Calculated properties

Task: estimate the HSE06 on r2SCAN geometries result for an O atom (bonded to 3 Zn; to 4 Zn without the defect; 2.85 Å from the defect) at interstitial H (charge +1; as a hydroxyl; nearest metals Zn at 2.4 Å, Zn at 2.5 Å, Zn at 2.6 Å, Ga at 2.6 Å and In at 2.6 Å) in a-InGaZnO4 obtained at a quenching rate of 270 K ps⁻¹ (remark: such values missed their lab check; a learned potential made the glass).
Answer: ¹⁷O quadrupole coupling constant (C_Q) 5.71 MHz